| formula | case | theory | remark | mean distance between aluminum and its coordinating neighbours [angstrom] | minimum bond length around Al [angstrom] | effective number of neighbours coordinating aluminum | maximum displacement d_max of Al from its ideal site [angstrom] | maximum displacement d_max of O from its ideal site [angstrom] |
|---|---|---|---|---|---|---|---|---|
| SrTiO3 (perovskite, 8 f.u. cell, 2 Nd in place of Sr, 2 Al in place of Ti) | SG Cm, 1 SQS cell, unstressed | r²SCAN+rVV10 | not checked against measurements | 1.922 | 1.919 | 6 | 0.01 | 0.42 |